When Mo5Si3 (I4/mcm) (0.2 at.% excess Si) is calculated with RPBE + dilute-defect thermodynamics (remark: the same calculation in r2SCAN missed its lab check on diffusion in compounds), the E_a,eff for V_Mo-mediated diffusion along [001] at 300 °C (formation + migration) is 2.36 eV, the E_a,eff for V_Si-mediated diffusion along [001] at 300 °C (formation + migration) is 3.16 eV, the apparent c-axis diffusion activation energy at 300 °C, Mo antisite–vacancy complex mechanism, formation plus migration is 8.31 eV, the apparent c-axis diffusion activation energy at 300 °C, Si antisite–vacancy complex mechanism, formation plus migration is 2.91 eV, the c-axis effective activation energy for diffusion mediated by Mo interstitials at 300 °C, E_f + E_m is 7.14 eV and the c-axis effective activation energy for diffusion mediated by Si interstitials at 300 °C, E_f + E_m is 3.87 eV.

When the Al-Mo compound Al8Mo3 (No. 12) (Al-rich by 0.2 at.%, β = 101°) is calculated with PBEsol + dilute-defect thermodynamics (remark: the same calculation in r2SCAN missed its lab check on diffusion in compounds; a lower path may exist), the E_a,eff for V_Mo-mediated diffusion along [001] at 300 °C (formation + migration) is 4.54 eV, the apparent c-axis diffusion activation energy at 300 °C, Al antisite–vacancy complex mechanism, formation plus migration is 5.37 eV, the apparent c-axis diffusion activation energy at 300 °C, Mo antisite–vacancy complex mechanism, formation plus migration is 7.35 eV, the Q_eff for c-axis diffusion via divacancies at 300 °C, E_f + E_m is 5.91 eV and the c-axis effective activation energy for diffusion mediated by Mo interstitials at 300 °C, E_f + E_m is 7.49 eV.